First-principles data

MACE-MPA-0+D3(BJ) (machine-learned potential) predicts that Ca2SCl2 (R-3m) (remark: without LO-TO splitting) has a highest optical phonon frequency at Γ of 298 cm-1. LDA gives ScIrBi (F-43m, #216) (remark: without LO-TO splitting) a highest optical phonon frequency at Γ of 202 cm-1. GGA-PBEsol predicts that La7Bi3N2 (Cmmm, #65) (remark: without LO-TO splitting) has a highest optical phonon frequency at Γ of 365 cm-1. LDA gives CsNaPo (P4/nmm, #129) (remark: without LO-TO splitting) a highest optical phonon frequency at Γ of 172 cm-1. r²SCAN predicts that Hf4CoAg (P4/mmm) (remark: doubtful; without LO-TO splitting) has a highest optical phonon frequency at Γ of 172 cm-1. GGA-PBEsol predicts that InGa2PSb2 (Cm) (remark: without LO-TO splitting) has a highest optical phonon frequency at Γ of 337 cm-1. PET-OMat-S+D3(BJ) (machine-learned potential) gives Ta2Cr2O11 (R-3m, #166) (remark: without LO-TO splitting) a highest optical phonon frequency at Γ of 1056 cm-1. GGA-PBEsol gives V5Cr4Ni (P4/mmm, #123) (remark: without LO-TO splitting) a highest optical phonon frequency at Γ of 340 cm-1. MACE-MPA-0+D3(BJ) (machine-learned potential) predicts that Hf2SSe3 (P21/m) (remark: without LO-TO splitting) has a highest optical phonon frequency at Γ of 295 cm-1. GGA-PBEsol gives Hf3NiGe2 (Pnma, #62) (remark: without LO-TO splitting) a highest optical phonon frequency at Γ of 298 cm-1. SevenNet-0 (machine-learned potential) gives NiAuSn3 (P21/c) (remark: without LO-TO splitting) a highest optical phonon frequency at Γ of 196 cm-1. PET-MAD-S 1.6 (machine-learned potential) gives TiRh2Al (I4/mmm, #139) (remark: without LO-TO splitting) a highest optical phonon frequency at Γ of 317 cm-1. GGA-PBEsol gives Nb2Co3Sn (P6_3/mmc, #194) (remark: without LO-TO splitting) a highest optical phonon frequency at Γ of 364 cm-1. PET-OMAD-S (machine-learned potential) predicts that ScPtPdZn (I-4m2, #119) (remark: without LO-TO splitting) has a highest optical phonon frequency at Γ of 259 cm-1. GGA-PBEsol predicts that NaYSSe (R3m, #160) (remark: without LO-TO splitting) has a highest optical phonon frequency at Γ of 258 cm-1. PET-MAD-S 1.6 (machine-learned potential) gives MgIr4 (I4/m, #87) (remark: without LO-TO splitting) a highest optical phonon frequency at Γ of 324 cm-1. PET-OMAD-S (machine-learned potential) gives SrCuRhSb2 (P4/nmm, #129) (remark: without LO-TO splitting) a highest optical phonon frequency at Γ of 214 cm-1. PET-OMat-S (machine-learned potential) predicts that BaAu2Ga2 (I4/mmm, #139) (remark: without LO-TO splitting) has a highest optical phonon frequency at Γ of 148 cm-1. PET-MAD-S 1.6 (machine-learned potential) gives Pt7Au2 (P-31m, #162) (remark: without LO-TO splitting) a highest optical phonon frequency at Γ of 148 cm-1. r²SCAN predicts that NbMnIrAl (F-43m) (remark: without LO-TO splitting) has a highest optical phonon frequency at Γ of 318 cm-1. PET-OMAD-S (machine-learned potential) predicts that Mg3Ga (R-3m) (remark: without LO-TO splitting) has a highest optical phonon frequency at Γ of 323 cm-1. PET-OMat-S (machine-learned potential) gives Rb2NaRhCl6 (P-3m1, #164) (remark: without LO-TO splitting) a highest optical phonon frequency at Γ of 299 cm-1. GGA-PBEsol predicts that Fr2Pd3Te4 (Fmmm, #69) (remark: without LO-TO splitting) has a highest optical phonon frequency at Γ of 217 cm-1. GGA-PBEsol gives Rh4NiZn (C2/m, #12) (remark: without LO-TO splitting) a highest optical phonon frequency at Γ of 251 cm-1. GGA-PBEsol predicts that SrAuCuGe2 (I-4m2, #119) (remark: without LO-TO splitting) has a highest optical phonon frequency at Γ of 216 cm-1. PET-MAD-S 1.6 (machine-learned potential) predicts that FrLiHgSe2 (I-4m2, #119) (remark: without LO-TO splitting) has a highest optical phonon frequency at Γ of 266 cm-1. MACE-MPA-0 (machine-learned potential) gives LaRuNiGa2 (P4/nmm, #129) (remark: without LO-TO splitting) a highest optical phonon frequency at Γ of 214 cm-1. PET-OMAD-S (machine-learned potential) gives Au5Ga2Ge2 (C2/m, #12) (remark: without LO-TO splitting) a highest optical phonon frequency at Γ of 213 cm-1. GGA-PBEsol gives AgSn5Sb4 (I4/mmm, #139) (remark: without LO-TO splitting) a highest optical phonon frequency at Γ of 142 cm-1. SevenNet-l3i5 (machine-learned potential) gives Rb2LiAlF6 (P-3m1) (remark: without LO-TO splitting) a highest optical phonon frequency at Γ of 643 cm-1. PET-OMat-S (machine-learned potential) gives CrZrCN (R3m, #160) (remark: not the ground state; without LO-TO splitting) a highest optical phonon frequency at Γ of 634 cm-1. r²SCAN gives RuIr2Co (P4/mmm) (remark: doubtful; without LO-TO splitting) a highest optical phonon frequency at Γ of 263 cm-1.